| Compound | Space group | Case | Theory | Remark | Result |
|---|---|---|---|---|---|
| amorphous InGaZnO4 of low density (4.75 g/cm³) | - | O atom (bonded to 2 In, 1 Ga and 1 Zn at 1.88 to 2.25 Å), defect-free, quenched sample 7 | r²SCAN with semicore states | such values missed their lab check; a learned potential made the glass | C_Q (e²qQ/h) of ¹⁷O -2.05 MHz |
| NH₂/NH-terminated β-Si₃N₄(0001) (6.0 NH₂ nm⁻², 6.0 NH nm⁻²) | - | band of the symmetric N-H stretch of hydrogen-bonded NH2 bonded to Si (one mode per cell) at the reacting site after the step N-H* + MoCl5 → N-MoCl4* + HCl, simulation cell of 1.5 nm² | DFT (PBEsol) | the product may have lower forms | mean length of the bonds involved in the stretch 1.028 Å |
| the gas-phase reaction Hf(iBu)(OMe)3 → Hf(OMe)3 + iBu | - | - | PBE0-D3(BJ) | - | r(Hf-C), leaving ligand, reactant geometry 2.235 Å; Wiberg-Mayer bond order to the leaving group (total) 0.81; relaxed force constant (1/compliance constant) of the scissile bond 177 N/m; Σq_Bader over the atoms of the leaving ligand, reactant state -0.56 e; electronic bond dissociation energy without fragment relaxation 354 kJ mol⁻¹ |
| clean Pt(111) slab | - | cell area 0.80 nm² | rev-vdW-DF2//r²SCAN+rVV10 | r2SCAN+rVV10's magnetism here may be an artefact | surface work function 5.93 eV |
| α-quartz SiO2(0001) with 9.7 geminal silanols per nm² | - | etch step (*O)SiF3 + HCl(g) + H2O(g) → *OH + H2O(g) + SiClF3(g) (HCl breaking the last Si-O back bond, with H2O as the proton's relay; once the site has reacted with 1 HF), 1.44 nm² cell | transition-state theory on HSE06-D3(BJ)//r²SCAN+rVV10 | r2SCAN+rVV10 missed its lab check on barriers; a proton is already shared or passed in the adsorbed state; the products lie above the transition state | log10 k (k in s⁻¹, reaction from the adsorbed state, 25 °C) -12.8; log10 k (k in s⁻¹, reaction from the adsorbed state, 250 °C) -2.5; log10 k (k in s⁻¹, reaction from the adsorbed state, 600 °C) 3.0 |
| tetragonal molybdenum disilicide | - | Ni incorporated on the Mo sublattice (Ni_Mo) | DFT (r2SCAN) | not checked against measurements | relaxation volume ΔV_rel -2.5 Å^3; dE_f/dε for biaxial strain in the (001) plane, tension positive 37 meV/%; dE_f/dε (uniaxial stress ∥ [100], tensile ε > 0) 14 meV/% |
| Si₃₂C₁₆O₄₈H₃₂ model of organosilicate glass (SiCOH) in which one bridge in four is CH₂ | - | reaction Si-C + NH3 → Si-NH2 + H-C of one molecule with one Si-C bond, at a typical Si–C linkage of 1.85 Å, target Si bonded to 2 O and 2 C, leaving C to 2 H and 2 Si, with Si–C–X angles of 110°, 110° and 111° | r²SCAN on r²SCAN+rVV10 geometries | not checked against measurements; the glass is a bond-switching model | pre-reactive complex energy relative to the separated reactants (free molecule and empty glass) -0.31 eV |
| ZrO₂:Ba (Pca2₁, 3.12% cation-site substitution, 1.56% of O sites vacant for charge balance) | - | single-domain (001) epitaxial film at -1% in-plane biaxial strain, single Zr₃₁BaO₆₃ SQS, 1 ∥ long axis, 3 ∥ polarization defined relative to the fluorite phase | DFT (PBEsol) | not checked against measurements | effective thin-film piezoelectric coefficient d33,f (substrate-clamped, along the surface normal) -3.56 pm/V |
| m-hafnia | - | P incorporated on the O sublattice (P_O), net defect charge +5, phosphorus displaced on relaxation to a quasi-interstitial position by the empty threefold oxygen site | DFT (r2SCAN) | - | P–Hf distance for the 3rd nearest Hf atom among the neighbors of P and of its initial site 2.81 Å; P–Hf bond-stretching force constant (3rd closest Hf atom among the neighbours of P and of its original site) 6.1 eV/Å²; interatomic distance between P and the 5th nearest of the oxygen atoms neighboring it or its starting position 3.04 Å; radial force constant for the 5th shortest P–O contact (counting O atoms neighbouring P or its unrelaxed site) 0.1 eV/Å² |
| the aqueous cleavage of the Si-O bond of SiF3-OSi(OH)3 (a cluster model of SiO2) by water (helped by H3PO4) | - | 3 further explicit waters, etchant at 1 mol/L, associative path | LC-ωPBE-D3(BJ)/SMD//B3LYP-D4 | this method missed its lab check; no saddle was found, so a constrained structure stands in for it | G(TS1) − G(separated reactants) for Si–O formation at 25 °C 19.7 kJ mol⁻¹ |
| SiF₃(NCO)(g) dissociating to SiF₃(g) and NCO(g) | - | - | PBE0-D3(BJ)//ωB97X-D3(BJ) | not checked against measurements | bond dissociation energy D_0 5.36 eV |
| uncoated Cu₂O(111) substrate | - | ordered monolayer of the amine C18H39N (R-NH2 → RNH2*, R = octadecyl) | BEEF-vdW on rev-vdW-DF2 geometries | not checked against measurements; a non-stoichiometric surface may be more stable; a small difference, which magnifies errors; at one density or more, not every molecule is bonded to the surface; at one density or more, includes a rearrangement of the surface | ΔE_rxn per additional molecule for a coverage change from 3.23 to 4.84 nm⁻² (exothermic if negative) -1.2 eV |
| the second transition state in the aqueous cleavage of the In-As bond of In(OH)2(H2O)-AsH2 (a cluster model of InAs) by OH⁻ | - | 3 further explicit waters, etchant at 1 mol/L, hydrolysis; at this point: H transfer | B3LYP-D4/C-PCM | - | In-As bond distance (bond to the leaving group) 4.059 Å; magnitude of the imaginary vibrational frequency 1264 cm-1 |
| amorphous gallium zinc oxide with an atomic Ga:Zn ratio of 1:1 | - | O atom (neighbours Ga at 1.90 Å (which has 4 O), Ga at 1.91 Å (3 O), Zn at 2.04 Å (4 O), Zn at 2.30 Å (5 O); 2.41 Å from the defect) at an O vacancy (charge +1; the missing O was bonded to 2 Ga and 1 Zn; nearest metals Ga at 1.6 Å, Zn at 2.6 Å, Ga at 2.7 Å, Ga at 3.1 Å and Zn at 3.2 Å) | DFT (r2SCAN) | not checked against measurements; a learned potential made the glass; this form is never the stable one in HSE06 | ¹⁷O isotropic hyperfine coupling constant -98.0 MHz; ¹⁷O hyperfine principal value (smallest in magnitude) -88.0 MHz; principal ¹⁷O HFCC (middle in magnitude) -88.0 MHz; principal ¹⁷O hyperfine coupling constant of largest magnitude -119 MHz |
| Mo₃Al₈ | C2/m, monoclinic | V_Al-V_Mo divacancy, lattice parameter β = 101 deg | DFT (r2SCAN) | not checked against measurements; a lower path may exist; uses lower magnetic states in which it wasn't relaxed | ΔVm (b axis) 4.0 Å^3; effective attempt frequency ν* from the Vineyard formula, b direction 52 THz; modulus of the imaginary phonon frequency at the saddle-point configuration, jump along [010] 1.5 THz |
| the gas-phase dissociative ionization e⁻ + TaF2Cl2 → TaFCl2⁺ + F + 2 e⁻ | - | - | PBE0-D3(BJ)//ωB97X-D3(BJ) | not checked against measurements | thermochemical threshold at 0 K 13.49 eV |